{"compound": "formation of Al(N(CH3)2)2* and Me-amd* from Al(N(CH3)2)2(Me-amd)* on an Al3Sc(111) slab terminated by aluminum and scandium", "system": "Me-amd: N,N'-dimethylacetamidinate", "method": "rev-vdW-DF2", "remark": "this method missed its lab check", "activation energy (E_a) relative to the adsorbed reactant state [eV]": 0.34, "E_a,app (from the gas-phase reactant) [eV]": -1.49}
{"compound": "gas-phase dipolar dissociation e⁻ + WF → W⁺ + F⁻ + e⁻", "method": "PBE0-D3(BJ)//ωB97X-D3(BJ)", "remark": "not checked against measurements; includes a large, rough spin-orbit shift", "thermochemical reaction threshold ΔE(0 K) [eV]": 9.85}